With PET-OMat-S (machine-learned potential), we obtain for a neutral Co-on-Cr antisite in CrCo4Ga3 (P4/mmm) (32-atom cell, from the pure elements) a formation energy of 0.2 eV. Calculations on a neutral vacancy on the ruthenium sublattice (V_Ru) in YbRu₂Si₂ (I4/mmm) (25-atom simulation cell, with respect to the elemental phases) with revTPSS (remark: doubtful: it includes the strain energy of another functional's geometry) yield a formation energy of 2.6 eV. Calculations on a neutral Cu interstitial in BaP2O4H4 (Ccce) (44-atom cell, from the pure elements) with rVV10 yield a formation energy of 3.5 eV. Calculations on a neutral vacancy on the gallium sublattice (V_Ga) (site 3 of 3) in In₄Ga₃PAs₆ (P1) (28-atom simulation cell, with respect to the elemental phases) with BLYP (remark: doubtful: it includes the strain energy of another functional's geometry) yield a formation energy of 2.5 eV. Calculations on a neutral vacancy on the silicon sublattice (V_Si) (site 4 of 5) in Ge₉Si₅ (Cm) (Si-rich environment, 42 atoms per supercell) with MACE-MPA-0 (machine-learned potential) yield a formation energy of 2.3 eV. With PET-OMat-S (machine-learned potential), we obtain for a neutral Y vacancy in YTi2Rh2 (I4/mmm) (25-atom cell, from the pure elements) a formation energy of 3.2 eV. Calculations on a neutral C vacancy (next to 6 Mo) in VMo3Ga2C2 (P3m1) (32-atom cell, from the pure elements) with optB88-vdW (remark: doubtful: it includes the strain energy of another functional's geometry) yield a formation energy of 0.0 eV. Calculations on a neutral Si vacancy (site 1 of 2) in Pt2GeSi (Pmc21) (32-atom cell, from the pure elements) with GGA-PBEsol yield a formation energy of 1.4 eV. Calculations on a neutral Sr vacancy (site 1 of 2) in NaSr2LaS4 (P2/m) (32-atom cell, from the pure elements) with r²SCAN+rVV10 yield a formation energy of 7.8 eV. Calculations on neutral interstitial indium (Inᵢ) in InGa₂B₂As₅ (Cm) (30-atom simulation cell, with respect to the elemental phases) with r²SCAN yield a formation energy of 1.9 eV. With GGA-PBEsol, we obtain for a neutral vacancy on the zinc sublattice (V_Zn) in SrZn₃Ga₂ (P6/mmm) (36-atom simulation cell, with respect to the elemental phases) a formation energy of 0.6 eV. Calculations on a neutral carbon interstitial (Cᵢ) in LaRhPdSbAs (P4/nmm) (30-atom simulation cell, with respect to the elemental phases) with PET-OMAD-S (machine-learned potential) yield a formation energy of 2.8 eV.